DFT results

- In4PN3 [P-43m, cubic], Ge_P, 1 out of 4: r²SCAN calculated gap between filled and empty levels 0.000 eV
- Al4Ga2Se3S3, isolated sheet: RPBE ionization energy 5.88 eV
- ZrNbO4 [P-4m2, tetragonal], Y_Zr, 1 out of 4: r²SCAN density of states within about 0.4 eV of the Fermi level 0.388 states/eV per atom
- IrCoCdSi(110) surface [P4mm, tetragonal], 6.0 Å thick film: r²SCAN (remark: doubtful: it includes the strain energy of another functional's geometry) surface energy 1.68 J/m2
- Si [R-3m, rhombohedral], Cu_i⁰, 32-atom supercell at -2% equibiaxial strain parallel to (111), pure elements as reservoirs: PW91 (remark: doubtful: it includes the strain energy of another functional's geometry) formation energy 1.70 eV
- BiInS3 [P21/m], (010) surface, 3.9 Å film: optB88-vdW electron affinity 3.86 eV
- PbSn3O8 [Cmmm], (100) surface, 6.8 Å film: PBEsol electron affinity 6.72 eV
- TiTaO4 [I-4m2], (100) surface, 7.9 Å film: MACE-MPA-0 (machine-learned potential) surface energy 0.68 J/m2